Calculated properties

At the B3LYP-D4/C-PCM level, the intermediate of ClO⁻-mediated oxidation of the Ge–Si bond of GeH2(OH)–SiH3, a cluster model of SiGe, in water (3 further explicit waters, etchant at 1 mol/L, multistep oxidation; at this point: adduct) shows a d(Ge–Si) for the bond to the leaving group of 2.396 Å.